Computed values

| compound | symmetry | case | functional | remark | result |
|---|---|---|---|---|---|
| H3PO4-aided aqueous reaction of water with the SiBN model cluster Si(OH)3-NHBH2 that breaks the Si–N bond | - | 3 more waters included explicitly, 1 mol dm⁻³ etchant, proceeds directly with no adduct | ωB97M-V/C-PCM//B3LYP-D4 | this method missed its lab check; ωB97M-V's Si-N barriers are far below those from measured etch rates | Gibbs free energy barrier at 25 °C (largest rise from the reactants or any preceding minimum) 94.1 kJ/mol; log10(k_Eyring/s⁻¹) per bond at 25 °C with 1 mol/L etchant -3.7 |
| bare cubic TaN(100), distorted | - | N atom (bonded to N, and to Ta of the surface) of intact adsorbed N2O, coverage 0.65 per nm² | r2SCAN on r2SCAN+rVV10 geometries | the thin slab distorts; the surface is metastable, as it has a lower form; at best metastable, as a reacted form is lower | N Bader charge (ground state) -0.67 e; q_Bader(N) with the core hole (hole charge included) -0.73 e; ΔN_Bader of the adsorbate (core-hole state minus ground state, overestimates charge transfer) 0.89 |
| amorphous SiO2 of low density | - | reaction Si-O + HF → Si-F + H-O of one molecule with one Si-O bond, at one 1.62 Å bond picked as typical, with the attacked Si bonded to 4 O, and the leaving O to 2 Si at an angle of 129° to the bond | r2SCAN+rVV10 | the glass is a bond-switching model | zero-point correction ΔE_ZPE for the intact molecule adjacent to the bond before reaction (vs. isolated molecule and pristine glass) 0.07 eV; ΔE_ZPE at the TS (vs. free gas + empty glass) 0.00 eV; ZPE(products) − ZPE(free reactant molecule) − ZPE(empty glass) 0.11 eV |
| CH2CHCH2 on Co/Si-terminated CoSi(100) | - | - | optB88-vdW//rev-vdW-DF2 | the same calculation in rev-vdW-DF2 missed its lab check | formation energy with CH4(g) and H2(g) as reference states 1.83 eV |
| Mo(110)/a-SiO2/Mo(110) stack with 1.8 extra O atoms per nm² | - | Si atom (bonded to 2 O at 1.66 to 1.70 Å and 3 Mo at 2.63 to 2.80 Å; 3.3 Å from the defect's centre; 2.4 Å into the amorphous SiO2 from the electrode's outer plane) at Cl on O's site (2.0 Å into the amorphous SiO2 from the electrode's outer plane) in a stack | PBEsol ΔSCF on r2SCAN geometries | atoms' shifts narrowly missed their lab check; one small model of the interface; the stack has a lower, rebuilt form; includes a wider rearrangement of the stack; atoms move off their sites; the frozen core made Si's shifts 12% too large in test molecules | XPS binding-energy shift of Si 2p from the same atom's defect-free value -1.97 eV; initial-state contribution to the Si 2p core-level shift relative to the same atom without the defect -0.52 eV; final-state contribution to the Si 2p core-level shift relative to the same atom without the defect -1.45 eV |
| interstitial H in amorphous In2O3 | - | 180-atom sample no. 4, Fermi level at the conduction band minimum, against ½H2 | HISS | a learned potential made the glass; the activation energy is too high, to judge by measurements | E_form,min + E_mig (long-range), charge +1 0.02 eV |
| Ru/o-Hf0.5Zr0.5O2/Ru stack in short circuit ((111)-oriented Pca2_1 film, (0001)-oriented metal) | - | 6 cation planes thick, ordered alloy, hcp Ru strained to fit the film, abrupt single-domain model, polarization counted from cubic fluorite, with 1/2 O removed and 1/2 F added for each outermost cation at its top interface, polarized toward the top interface | LDA on r2SCAN+rVV10 geometries | not checked against measurements | out-of-plane electric field in the film (negative when opposite to the polarization) 0.6 MV/cm |
| CH3CHCH2(ads) → CH2CHCH2(ads) + H(ads) on the Ru(0001) surface | - | - | r2SCAN+rVV10//rev-vdW-DF2 | the same calculation in rev-vdW-DF2 missed its lab check | forward activation barrier from the adsorbed reactant 0.37 eV; saddle-point energy with respect to the gaseous reactant -1.37 eV |
| the first intermediate in the aqueous cleavage of the V-O bond of VO(OH)2-OVO(OH)2 (a cluster model of V2O5) by H3PO4 | - | 3 further explicit waters, etchant at 1 mol/L, a path on which the metal first binds the new group; at this point: with the bond whole and a new group other than water on the metal | ωB97M-V/SMD//B3LYP-D4 | - | Wiberg bond index of the V–O bond to the leaving group 0.71; IAO partial charge of the central V 1.44 e; leaving-oxygen IAO charge -0.75 e |
| gaseous Ni(CO)(CNMe) | - | name: carbonyl(methyl isocyanide)nickel | r2SCAN-D4//ωB97X-D3(BJ) | not checked against measurements; the double hybrid and the other functionals disagree | vertical ionization energy 7.00 eV; first adiabatic ionization energy 7.03 eV |
| free-standing (010) slab of monoclinic (P21/c) ZrO2 with 6 cation layers | - | H2O adsorbed on both faces, 2 per 27 Å² on each | r2SCAN+rVV10 | not checked against measurements | E_form from bulk monoclinic P21/c and free molecular H2O at 0 K -39.3 meV per cation |
| B2 AgSc | Pm-3m, #221 | (110) single crystal, transport along [001], fully diffuse surface scattering (p = 0) | r2SCAN + a Boltzmann size-effect model | not checked against measurements; its bulk resistivity comes from a calculation that missed its lab check | resistivity of a 5 nm wide square wire at 295 K 29.5 μΩ·cm; resistivity of a 10 nm wide square wire at 295 K 24.3 μΩ·cm; resistivity of a 20 nm wide square wire at 295 K 21.7 μΩ·cm |